Simulation summary

| crystal | space group | system | functional | theoretical band gap [eV] | experiment |
|---|---|---|---|---|---|
| ZrMoSe<sub>3</sub>Te | P3m1, trigonal | +1.5% [1-100]/[0001] shear strain | HSE06 | 0.00 | - |
| Se | Cmme, orthorhombic | - | r2SCAN+D3(BJ)-ATM | 0.78 | Se (hexagonal tellurium structure): band gap = 1.8 eV (298 K) |